At the rev-vdW-DF2//r2SCAN+rVV10 level, 1-octanethiol adsorbed on methylated amorphous SiO₂ with 2.8 Si-CH₃/nm² and 1.4 OH/nm² (model of SiOCH) (2.90 nm² supercell) (remark: not checked against measurements; one patch of a glass that a learned potential made; the slab may have a lower form) shows a molecular adsorption energy (negative if bound) of -0.84 eV.